1. Mg on Ga's site with added H near the interface of amorphous Al2O3 on β-Ga2O3(-201), 2.2 Å from interface 1 on the β-Ga2O3 side: DFT-r2SCAN (remark: one site in one model; shallow levels aren't counted; its depth differs with its charge) stable charge across the gap of β-Ga2O3 0.00 e